First-principles data

With DFT-PBEsol, we obtain for a neutral Al vacancy (V_{Al}) in Al2YZn2 [I4/mmm] (25-atom simulation cell, with respect to the elemental phases) a defect formation enthalpy ΔHf of 1.78 eV.
With DFT-r2SCAN, we obtain for a neutral Sb vacancy (next to 1 Al and 3 Ga) in Ga2AlSb3 [Cm] (36-atom cell) an average nearest-neighbor outward relaxation at the defect site of -0.205 Å and a maximum atomic displacement in the host lattice of 0.597 Å.
Calculations on a neutral H interstitial defect (H_{i}) in Nb2P3Ta [Cm] (48-atom simulation cell, with respect to the elemental phases) with MACE-MPA-0 (machine-learned potential) yield a defect formation enthalpy ΔHf of 0.00 eV.
Calculations on a Cu-on-Zn substitution (Cu_{Zn}) (site 3 of 3) in CdO7Zn6 [Imm2] (substituted fraction x = 1/12) with DFT-PBEsol yield a total spin magnetic moment of the cell of 1.031 μ_B and a largest local spin magnetic moment μ_spin of 0.566 μ_B.
With DFT-r2SCAN, we obtain for the (110) facet of CoZr4 [Ibam] (10.9 Å thick layer) a calculated band gap of 0.00 eV.
Calculations on a Hf-on-Sn substitution (Hf_{Sn}) in L12 Ni3Sn [Pm-3m] (substituted fraction x = 1/8) with SCAN+rVV10 yield a mean density of states in a window of roughly ±0.4 eV centred on EF of 0.748 states/eV per atom.
With DFT-PBEsol, we obtain for AgAuCuIn2 [P3m1] a mean atomic volume of 19.1 Å3/atom.
Calculations on perovskite CuF3Rb [I4/mcm] with DFT-r2SCAN yield a mean atomic volume of 13.9 Å3/atom.
With DFT-HSE06, we obtain for MoCr4 [I4/m] (remark: doubtful: it includes the strain energy of another functional's geometry) a formation energy per atom of 0.89 eV/atom.
With DFT-HSE06, we obtain for the (11-20) facet of CsF6Pt [R-3m] (12.0 Å thick layer) an electron work function of 8.97 eV.
Calculations on an Al-on-Te substitution (Al_{Te}) in Cu3FS3Te [R3m] (substituted fraction x = 1/4) with MS-B86bl (remark: doubtful: it includes the strain energy of another functional's geometry) yield a substitution energy of -3.76 eV.
With DFT-PBEsol, we obtain for the (10-11) surface of ScCr6Ge6 [P6/mmm] (3.8 Å film) (remark: doubtful: the cells may be in different spin or electronic states, so their differences needn't come from the stated change) a mean density of states in a window of roughly ±0.2 eV centred on EF of 0.535 states/eV per atom.
Calculations on a Cd-on-Ga substitution (Cd_{Ga}) (5-fold site) in Ba2Ga3GeZn4 [C222] (substituted fraction x = 1/9) with DFT-r2SCAN (remark: doubtful) yield a substitution energy of 0.36 eV.
With DFT-PBEsol, we obtain for the (100) facet of SbTeU [P4/nmm] (6.4 Å thick layer) a mean density of states in a window of roughly ±0.2 eV centred on EF of 2.375 states/eV per atom, a spin polarisation near the Fermi level of 98.62 % and a largest local spin magnetic moment μ_spin of 2.305 μ_B.
With DFT-r2SCAN, we obtain for Ge2Pt7Zr [I4/mmm] a mean atomic volume of 16.4 Å3/atom.
Calculations on a neutral Rh vacancy (V_{Rh}) in AuInRh2 [P4/mmm] (32-atom supercell) with DFT-r2SCAN yield an average nearest-neighbor outward relaxation at the defect site of -0.088 Å and a maximum atomic displacement in the host lattice of 0.097 Å.
With DFT-r2SCAN, we obtain for AlAuZr [F-43m] a calculated band gap of 0.74 eV.
With DFT-HSE06, we obtain for a Cr-on-Nb substitution (Cr_{Nb}) in A15 AuNb3 (substituted fraction x = 1/24) a mean density of states in a window of roughly ±0.4 eV centred on EF of 0.761 states/eV per atom, a spin polarisation near the Fermi level of 16.29 %, a total spin magnetic moment of the cell of 10.32 μ_B and a largest local spin magnetic moment μ_spin of 3.619 μ_B.
With DFT-PBEsol, we obtain for AcCuF6 [R-3m] a mean atomic volume of 12.5 Å3/atom.
Calculations on the (110) facet of AuLa3S6 [P-1] (10.7 Å thick layer) with DFT-PBEsol (remark: doubtful: the cells may differ in a second way, such as a distortion that only some of them made, so their differences needn't come from the stated change) yield a surface energy per unit area of 0.58 J/m².
With DFT-r2SCAN, we obtain for Ni2PtRu3 [Pmma] a mean density of states in a window of roughly ±0.4 eV centred on EF of 1.385 states/eV per atom.
With DFT-r2SCAN, we obtain for CoFe2Mn2 [Fmmm] (remark: doubtful: it relaxed to a cell whose proportions differ from the given one's by over 8%) a formation energy per atom of 0.08 eV/atom.
With mBEEF, we obtain for La4OPdSSe [P-1] (remark: doubtful: it includes the strain energy of another functional's geometry) a formation energy per atom of -1.93 eV/atom.
Calculations on Ba substituting for La (6-fold site) in La3RuTe2 [I4/mmm] (1 in 15) with DFT-r2SCAN yield a mean density of states in a window of roughly ±0.4 eV centred on EF of 0.461 states/eV per atom.